Simulation summary

r2SCAN+rVV10 run on Ca6 N2 Te3 (#139) finished: avg. Bader vol. (Ca) = 14.3 Å3, avg. Bader vol. (N) = 21.9 Å3, avg. Bader vol. (Te) = 50.6 Å3
r2SCAN+rVV10 run on C14H14ClNO4 (#9) finished: avg. Bader vol. (C) = 9.2 Å3, avg. Bader vol. (H) = 5.9 Å3, avg. Bader vol. (O) = 16.5 Å3, avg. Bader vol. (N) = 13.3 Å3, avg. Bader vol. (Cl) = 30.3 Å3
r2SCAN+U run on Sr3CrSb2O9 (P-3m1) finished: avg. Bader vol. (Sr) = 16.4 Å3, avg. Bader vol. (Cr) = 7.8 Å3, avg. Bader vol. (Sb) = 9.3 Å3, avg. Bader vol. (O) = 13.2 Å3
r2SCAN+rVV10 run on UH12C8O6 (#2) finished: avg. Bader vol. (U) = 14.7 Å3, avg. Bader vol. (H) = 6.1 Å3, avg. Bader vol. (C) = 7.2 Å3, avg. Bader vol. (O) = 15.3 Å3
r2SCAN run on Ba2Au7Bi intermetallic (#115) finished: avg. Bader vol. (Ba) = 26.1 Å3, avg. Bader vol. (Au) = 24.8 Å3, avg. Bader vol. (Bi) = 26.9 Å3
r2SCAN run on Ba3 Nb2 O5 S2 (#139) finished: avg. Bader vol. (Ba) = 22.5 Å3, avg. Bader vol. (Nb) = 10.8 Å3, avg. Bader vol. (O) = 13.0 Å3, avg. Bader vol. (S) = 28.1 Å3
r2SCAN run on HfZrFeNi intermetallic (#216) finished: avg. Bader vol. (Hf) = 14.7 Å3, avg. Bader vol. (Zr) = 14.1 Å3, avg. Bader vol. (Fe) = 18.0 Å3, avg. Bader vol. (Ni) = 17.7 Å3
r2SCAN run on P3 S1 Zr2 (#99) finished: avg. Bader vol. (Zr) = 12.4 Å3, avg. Bader vol. (P) = 18.8 Å3, avg. Bader vol. (S) = 20.7 Å3
r2SCAN run on palladium gold antimonide (Pd3Au2Sb2) (#12) finished: avg. Bader vol. (Pd) = 16.4 Å3, avg. Bader vol. (Au) = 20.0 Å3, avg. Bader vol. (Sb) = 19.2 Å3
r2SCAN run on LaCoGa4 intermetallic (#51) finished: avg. Bader vol. (La) = 22.3 Å3, avg. Bader vol. (Co) = 14.4 Å3, avg. Bader vol. (Ga) = 17.6 Å3
r2SCAN+rVV10 run on Ba1 S4 Si1 Sn1 (#11) finished: avg. Bader vol. (Ba) = 26.9 Å3, avg. Bader vol. (Sn) = 23.6 Å3, avg. Bader vol. (Si) = 5.3 Å3, avg. Bader vol. (S) = 29.8 Å3
r2SCAN+rVV10 run on strontium lead tin telluride (Sr4Pb3SnTe8) (#166) finished: avg. Bader vol. (Sr) = 20.7 Å3, avg. Bader vol. (Pb) = 27.6 Å3, avg. Bader vol. (Sn) = 26.6 Å3, avg. Bader vol. (Te) = 47.2 Å3
r2SCAN run on Ca2AgScSe4 (P2/m) finished: avg. Bader vol. (Ag) = 19.6 Å3, avg. Bader vol. (Ca) = 13.7 Å3, avg. Bader vol. (Sc) = 11.3 Å3, avg. Bader vol. (Se) = 33.2 Å3
r2SCAN+rVV10 run on rubidium lanthanum bismuth telluride (Rb3LaBi2Te6) (#12) finished: avg. Bader vol. (Rb) = 30.2 Å3, avg. Bader vol. (La) = 24.0 Å3, avg. Bader vol. (Bi) = 26.9 Å3, avg. Bader vol. (Te) = 50.0 Å3
r2SCAN run on PdSbSe (P213) finished: avg. Bader vol. (Pd) = 18.6 Å3, avg. Bader vol. (Sb) = 22.8 Å3, avg. Bader vol. (Se) = 23.8 Å3
r2SCAN+rVV10 run on C10H20N2O8 (#7) finished: avg. Bader vol. (C) = 6.8 Å3, avg. Bader vol. (H) = 4.3 Å3, avg. Bader vol. (O) = 16.9 Å3, avg. Bader vol. (N) = 10.6 Å3
r2SCAN run on barium gold indium germanide (Ba2Au6InGe) (#12) finished: avg. Bader vol. (Ba) = 28.1 Å3, avg. Bader vol. (Au) = 27.3 Å3, avg. Bader vol. (In) = 21.0 Å3, avg. Bader vol. (Ge) = 17.7 Å3
r2SCAN run on Y6ZnIn intermetallic (#139) finished: avg. Bader vol. (Y) = 25.9 Å3, avg. Bader vol. (Zn) = 31.1 Å3, avg. Bader vol. (In) = 38.8 Å3
r2SCAN run on chromium manganese cobalt germanide (CrMnCoGe) (#216) finished: avg. Bader vol. (Cr) = 10.6 Å3, avg. Bader vol. (Mn) = 11.8 Å3, avg. Bader vol. (Co) = 11.8 Å3, avg. Bader vol. (Ge) = 14.8 Å3
r2SCAN run on Sc2Mn4Al3C3 (C2/c) finished: avg. Bader vol. (Sc) = 10.3 Å3, avg. Bader vol. (Mn) = 11.7 Å3, avg. Bader vol. (Al) = 16.6 Å3, avg. Bader vol. (C) = 11.0 Å3
r2SCAN run on hafnium zinc antimonide (Hf2ZnSb) (#11) finished: avg. Bader vol. (Hf) = 16.6 Å3, avg. Bader vol. (Zn) = 18.9 Å3, avg. Bader vol. (Sb) = 27.9 Å3
r2SCAN run on Zr(SeO3)2 (zirconium selenite) (#14) finished: avg. Bader vol. (Zr) = 10.2 Å3, avg. Bader vol. (Se) = 16.5 Å3, avg. Bader vol. (O) = 16.7 Å3
r2SCAN run on Na2Ru(NO)(NO2)4(OH)·2H2O (C2/m) finished: avg. Bader vol. (Na) = 8.6 Å3, avg. Bader vol. (Ru) = 11.8 Å3, avg. Bader vol. (N) = 8.7 Å3, avg. Bader vol. (H) = 2.4 Å3, avg. Bader vol. (O) = 16.8 Å3
r2SCAN run on Ti5PdZn4 intermetallic (#47) finished: avg. Bader vol. (Ti) = 11.9 Å3, avg. Bader vol. (Pd) = 21.1 Å3, avg. Bader vol. (Zn) = 18.3 Å3